DFT results

r2SCAN0 gives beta-CdTeO3 (Pnma) a theoretical energy band gap of 4.9 eV. In experiments on CdTeO3 (phase not stated), the band gap is 3.9 eV (direct).
rVV10 gives CsTbCdSe3 (Cmcm) a formation energy of -1.4 eV atom⁻¹.